Calculated properties

| formula | case | method | remark | C_Q (e²qQ/h) of ¹⁷O [MHz] |
|---|---|---|---|---|
| amorphous InGaZnO₄ (a-InGaZnO₄) | O atom (bonded to 2 In and 2 Ga; 3.04 Å from the defect) at an O vacancy holding one H (charge +1; as H on metal; the missing O was bonded to 2 In, 1 Ga and 1 Zn; nearest metals Ga at 2.0 Å, In at 2.3 Å, Zn at 2.3 Å, In at 2.4 Å and Zn at 3.3 Å) | LAK on r2SCAN geometries | such values missed their lab check; a learned potential made the glass | -2.50 |